Computed values

Compound  Symmetry  System  Theory  Remark  Surface energy σ [J/m^2]
CuPt-ordered GaAlAs2  R3m  (11-20) surface, 8.0 Å film  PET-OMAD-S (machine-learned potential)  -  0.71
Fe3CoPtNi  Amm2  (010) surface, 3.7 Å film  r²SCAN  doubtful: it includes the strain energy of another functional's geometry  2.38